ScIn2AlO6 (R3), Cd incorporated on the Al sublattice, substitution level 1/4
functional: MACE-MPA-0 (machine-learned potential)
energy of substitution: 5.94 eV

Sb4S3Te3, Cl incorporated on the S sublattice (5-fold site) in a sheet, substitution level 1/6
functional: PBEsol
remark: doubtful: it includes the strain energy of another functional's geometry
energy of substitution: -0.02 eV

CaMg7Si4 (P-43m), Bi incorporated on the Mg sublattice (site 1 of 3), substitution level 1/14
functional: r2SCAN
remark: doubtful: it includes the strain energy of another functional's geometry
energy of substitution: 1.80 eV

InGa2AlO6 (R3), Pb substituting for Al, 1 in 4
functional: PET-OMat-S+D3(BJ) (machine-learned potential)
energy of substitution: 6.76 eV